Compound; Symmetry; Case; Functional; Result
ScGaAlN3; P3m1, no. 156; (11-20) face, t_film = 9.2 Å; HSEsol; electron affinity 2.99 eV
TaMnRuAl; F-43m, no. 216; Cu(Mn), 25% Cu-doped; BLYP; "net spin moment of the cell 0.004 μB; largest spin moment on one atom 0.002 μB"
ordered Ge0.75Sn0.25; P3m1, no. 156; -; PBE; "lattice constant a 4.219 Å; lattice constant c 6.974 Å"
Sc3AlIn2N6; Pmm2, no. 25; -; PBEsol; "density 5.843 g/cm³; mean distance to the nearest neighbour 2.202 Å; lattice constant a 3.162 Å; lattice constant b 4.527 Å; lattice constant c 9.439 Å; mean distance from In to its 6 nearest neighbours 2.262 Å"